DFT results

Crystal  Symmetry  Method  Result
CdF₆Mo  R3̄, no. 148  r2SCAN meta-GGA  softest optical mode frequency at q = 0 (negative if unstable) 100.4 cm^-1
KLiSe  P6̄m2, no. 187  DFT (PBEsol)  softest optical mode frequency at q = 0 (negative if unstable) 105.8 cm^-1; ⟨ε_∞⟩ 3.980; direction-averaged n(0) 1.995; birefringence n_∥ − n_⊥ relative to the optic axis -0.009